Calculated properties

At the PBEsol level, orthorhombic LaO₃Y (Pnma) (remark: without LO-TO splitting) shows a highest-frequency Γ mode without LO–TO splitting of 604 cm-1.

At the PBEsol level, CuPdZn₂ (Fm-3m) (remark: without LO-TO splitting) shows a highest-frequency Γ mode without LO–TO splitting of 203 cm-1.

According to PET-OMat-S (machine-learned potential), AlP₂ (P6/mmm) (remark: without LO-TO splitting) has a highest-frequency Γ mode without LO–TO splitting of 196 cm-1.

According to r2SCAN, Al₄AsNP₂ (Cm) (on the lattice of Ga4NP2As) (remark: without LO-TO splitting) has a highest-frequency Γ mode without LO–TO splitting of 628 cm-1.

According to r²SCAN+D3(BJ), AsCl₂F (Cm) (remark: doubtful: it relaxed to a cell whose proportions differ from the given one's by over 8%; without LO-TO splitting) has a highest-frequency Γ mode without LO–TO splitting of 582 cm-1.

At the MACE-MPA-0 (machine-learned potential) level, IrPt (Pm-3m) (remark: without LO-TO splitting) shows a highest-frequency Γ mode without LO–TO splitting of 140 cm-1.

According to r2SCAN, ScTe (P6₃/mmc) (+1.6% biaxial strain in the (0001) plane) (remark: without LO-TO splitting) has a highest-frequency Γ mode without LO–TO splitting of 213 cm-1.

According to PBEsol, CaAg3Zn2 (P6/mmm) (remark: without LO-TO splitting) has a highest-frequency Γ mode without LO–TO splitting of 216 cm-1.

According to r2SCAN, Cu₃Ir (I4/mmm) (remark: without LO-TO splitting) has a highest-frequency Γ mode without LO–TO splitting of 241 cm-1.

According to PBEsol, BMgN₃Sr₂ (P4/mmm) (remark: without LO-TO splitting) has a highest-frequency Γ mode without LO–TO splitting of 1734 cm-1.

According to PET-OMat-S (machine-learned potential), MgAu2O4 (I41/a) (remark: without LO-TO splitting) has a highest-frequency Γ mode without LO–TO splitting of 598 cm-1.

According to PBEsol, Al₃Rh (Pm-3n) (remark: without LO-TO splitting) has a highest-frequency Γ mode without LO–TO splitting of 577 cm-1.